First-principles data

Calculations on a Zn atom (with a share of the trapped electrons; neighbours O at 1.92, 2.03 and 2.09 Å; nearest metal Zn at 2.58 Å; 1.6 Å from the defect) at an O vacancy (charge 0; the missing O was bonded to 3 In and 2 Zn; nearest metals Zn at 1.6 Å, In at 1.9 Å, In at 2.4 Å, Zn at 2.4 Å and In at 2.7 Å) in a-In-Zn-O (cation ratio In:Zn = 1:2) with LAK ΔSCF on r2SCAN geometries (remark: not checked against measurements; a learned potential made the glass; includes a lasting rearrangement of the glass) yield a Zn 2p chemical shift in binding energy, referenced to the average of all Zn sites in the defect-free film of -0.26 eV.

With r2SCAN+rVV10, we obtain for the etch step (*O)SiF(CH3)2 + HF(g) → *OH + SiF2(CH3)2(g) (HF breaking the last Si-O back bond) on α-cristobalite SiO2(101) with 4.9 single silanols per nm² (1.63 nm² cell) a HOMO level of the slab before the etch step (E_vac = 0) of -7.69 eV, a lowest unoccupied level of the slab relative to the vacuum level before reaction of -1.24 eV and an outward dipole moment of the cell at the TS relative to the unreacted surface of -0.24 e Å.

Calculations on a single Si atom adsorbed on Nb(100) with transition-state theory on PBEsol with r2SCAN+rVV10's prefactor (remark: the same calculation in r2SCAN+rVV10 missed its lab check on barriers) yield a per-path rate constant for hopping in the lowest-barrier direction at 25 °C of 5.7e-19 s⁻¹, a per-path rate constant for hopping in the lowest-barrier direction at 100 °C of 1e-12 s⁻¹, a per-path rate constant for hopping in the lowest-barrier direction at 250 °C of 1.4e-05 s⁻¹ and a per-path rate constant for hopping in the lowest-barrier direction at 400 °C of 0.13 s⁻¹.

With DFT (r2SCAN), we obtain for an O atom (bonded to 1 In and 2 Ga; 2.65 Å from the defect) at an O vacancy holding one H (charge -1; as H on metal; the missing O was bonded to 3 In and 1 Ga; nearest metals In at 1.6 Å, Ga at 1.7 Å, In at 2.4 Å, In at 2.4 Å and Ga at 3.6 Å) in a-In-Ga-O (cation ratio In:Ga = 1:1) (remark: not checked against measurements; a learned potential made the glass; metals trap two of the electrons, and in HSE06 such forms are almost never as stable as charge +1; without the cell's charged background, about 0.2 eV higher per unit of positive charge; with the core hole its sign may differ) an initial-state O 1s core-level binding energy shift relative to the O average in the defect-free film of 0.82 eV and a ΔE_B(O 1s, initial state) with respect to the same site in the defect-free cell of 0.17 eV.